{"compound": "threefold vacancy beside Mg in polar HfO2 at Δμ(O) = −4.5 eV", "method": "VASP (HSE06 single points, Freysoldt)", "remark": "Fermi level 2 eV below the conduction edge", "E^f [eV]": 1.99}